Task: estimate the PBE result for the barium lead zirconium oxide BaPbZr2O6 (No. 25) (uniaxially strained by +1% along [001]).
Answer: m_e* 0.62 mₑ

Task: estimate the WC result for Na2GeO3 (Cmc21) (-3% biaxial strain in the (001) plane).
Answer: m_e* 0.43 mₑ

Task: estimate the PBE result for AlH3 (aluminum hydride) (No. 167) ((0001)-plane biaxial strain: -1.6%).
Answer: m_e* 0.31 mₑ

Q: What does LDA give for Sc5BN6 (No. 156)?
A: The m_e* is 0.39 mₑ.

Q: What does PBEsol give for ScTaO4 (P-4m2) (on the lattice of YTaO4) (remark: doubtful)?
A: The m_e* is 0.67 mₑ.

Q: What does PBE give for InAlN2 (Cm) (+3.6% uniaxial strain along [010])?
A: The m_e* is 0.15 mₑ.

Q: What does vdW-DF give for rutile TiO2 (P42/mnm) (+3.6% shear strain between [110] and [001]) (remark: doubtful)?
A: The m_e* is 0.93 mₑ.
Measurements on unstrained TiO2 (anatase, I41/amd) find an electron mass of 1 m_e (single crystal).

Task: estimate the r2SCAN result for rocksalt strontium sulfide (No. 225).
Answer: m_e* 0.42 mₑ

Q: What does PBE give for ordered Hg0.5Zn0.5S (No. 186) (external pressure of 1.5 GPa)?
A: The m_e* is 0.07 mₑ.

Q: What does GLLB-SC give for HfGeSi2O8 (No. 156)?
A: The m_e* is 0.73 mₑ.

Q: What does rev-vdW-DF2 give for SbBN2 (P-3m1) (remark: doubtful)?
A: The m_e* is 0.58 mₑ.

Q: What does PBE+D3(BJ) give for ordered W0.75Mo0.25SSe (No. 156) ([1-100] axis strained by +2.4%, remaining dimensions unchanged) (remark: doubtful)?
A: The m_e* is 0.65 mₑ.

Q: What does PBEsol give for Ge3Si11 (No. 44) (external pressure of 1.5 GPa)?
A: The m_e* is 0.28 mₑ.

Q: What does PBE give for ZrSi2N4 (R3m)?
A: The m_e* is 0.85 mₑ.

Task: estimate the PBE result for ordered In0.5Ga0.5S0.5Te0.5 (No. 6) ((001) biaxial strain, ε_∥ = +2.4%, ε_⊥ = 0) (remark: doubtful: the k-points may have missed a band edge, or a crossing of bands).
Answer: m_e* 0.35 mₑ

Task: estimate the PBEsol result for ordered Sn0.5Ge1.5SiN4 (No. 44) ((001)-plane biaxial strain: -1%).
Answer: m_e* 0.32 mₑ

Task: estimate the revPBE result for Ti3GeO8 (Cm) (+3% biaxial strain in the (100) plane, other dimensions held).
Answer: m_e* 0.91 mₑ

Q: What does PBE give for Pb2TiHfO6 (P4/mmm)?
A: The m_e* is 0.78 mₑ.

Q: What does PBE+D3(BJ) give for ZnSiO3 (zinc metasilicate) (No. 8)?
A: The m_e* is 0.31 mₑ.

Q: What does PBEsol give for ordered Ge0.25Si0.75O2 (No. 65) ((001)-plane biaxial strain: -1.6%)?
A: The m_e* is 0.44 mₑ.

Q: What does LDA give for ScAlO3 (scandium aluminate) (No. 146) (remark: doubtful: the k-points may have missed a band edge, or a crossing of bands)?
A: The m_e* is 3.56 mₑ.

Task: estimate the PBEsol result for ordered Mg0.25Zn0.75O (No. 156) ((11-20)-plane biaxial strain: -1.2%).
Answer: m_e* 0.20 mₑ

Task: estimate the revPBE result for the indium gallium oxide InGaO3 (No. 8).
Answer: m_e* 0.19 mₑ

Task: estimate the LDA result for AlBN2 (Pmm2) (at 4.5 GPa).
Answer: m_e* 0.46 mₑ